{"compound": "ZrPtGe", "space_group": "Pnma", "system": "r2SCAN structure, axes b < a < c", "method": "PBEsol + Boltzmann transport with a constant mean free path", "remark": "the same calculation in r2SCAN missed its lab check; its Fermi surface is small, so slight doping could change this greatly", "ordinary low-field Hall coefficient RH for B ∥ a at 295 K (negative for electrons) [×10⁻¹⁰ m³/C]": -166, "295 K ordinary Hall coeff. (low field, B along b, − for electrons, + for holes) [×10⁻¹⁰ m³/C]": 48.6, "ordinary weak-field Hall coefficient at 295 K with the field along the c axis (negative for electron-like carriers) [×10⁻¹⁰ m³/C]": 101, "ordinary ⟨RH⟩ (295 K, B → 0, orientation average) [×10⁻¹⁰ m³/C]": -5.29}
{"compound": "CaCu5", "space_group": "P6/mmm", "system": "r2SCAN structure", "method": "LAK + Boltzmann transport with a constant relaxation time", "remark": "the same calculation in r2SCAN missed its lab check on Hall coefficients for a constant mean free path", "ordinary low-field Hall coefficient RH for B ∥ a at 295 K (negative for electrons) [×10⁻¹⁰ m³/C]": -0.182, "ordinary weak-field Hall coefficient at 295 K with the field along the c axis (negative for electron-like carriers) [×10⁻¹⁰ m³/C]": -2.36, "ordinary ⟨RH⟩ (295 K, B → 0, orientation average) [×10⁻¹⁰ m³/C]": -0.908}